First-principles data

Task: estimate the r²SCAN result for TiCoGe2Si2 (R3m).
Answer: calculated E_g 0.0 eV

Q: What does CAM-B3LYP give for SnMnTl2S4 (I-42m)?
A: The calculated E_g is 4.1 eV.

Task: estimate the CAM-B3LYP result for Hg5CdS2Se4 (P1) (under biaxial strain of +1% in the (001) plane, other dimensions fixed).
Answer: calculated E_g 2.4 eV

Q: What does HSE give for Al2BN2P (Imm2)?
A: The calculated E_g is 1.8 eV.

Task: estimate the HSE result for Mg4S3O5 (R3).
Answer: calculated E_g 3.6 eV

Task: estimate the HISS result for Zn3Cd4S5Te2 (R3m) (pressure: 4.5 GPa).
Answer: calculated E_g 0.8 eV

Task: estimate the HSE result for GaAlIn2SbAs3 (Cm).
Answer: calculated E_g 0.8 eV

Q: What does DD-r2SCANH give for zirconium disulfide (ZrS2) (P63mc) (remark: doubtful: the step to a band edge, which was taken from another method's bands, may not hold here)?
A: The calculated E_g is 2.0 eV.
Measurements on ZrS2 (C6, P-3m1) find a band gap of 1.68 eV (indirect).

Task: estimate the optB86b-vdW result for RhRb3H6 (Fm-3m) (uniaxial strain ε = -0.8% along [110]).
Answer: calculated E_g 3.0 eV

Task: estimate the PBEsol+D3(BJ) result for GaBP2 (P3m1) (-1.5% biaxial strain in the (0001) plane).
Answer: calculated E_g 0.0 eV

Q: What does HLE17 give for AgGa2BiSe2 (I-4m2)?
A: The calculated E_g is 0.0 eV.

Task: estimate the HSE result for LuBa2PO6 (Fm-3m) (ε_biax = -0.8% in the (001) plane).
Answer: calculated E_g 6.3 eV